Computed values

hybrid DFT (HSE06) run on ordered Hf0.75Zr0.25CoNiZn (P-43m) (remark: doubtful: it includes the strain energy of another functional's geometry) finished: ΔH_mix relative to ZrCoNiZn (F-43m) and HfCoNiZn (F-43m) = 0.210 meV per atom